[HSE] AlN, Zn–Ca complex (Zn_Al–Ca_Al), q = 0, S = 1, approximate C1 symmetry: total aluminum spin population = 0.00 electrons, total calcium spin population = 0.09 electrons, total nitrogen spin population = 1.90 electrons, total zinc spin population = 0.02 electrons
[r2SCAN on HSE06 geometries] α-Al2O3, interstitial Au atom (Au_i), q = 0, S = 1/2, approximately C1 symmetry (remark: this charge is never the stable one): total aluminum spin population = 0.17 electrons, total gold spin population = 0.23 electrons, total oxygen spin population = 0.60 electrons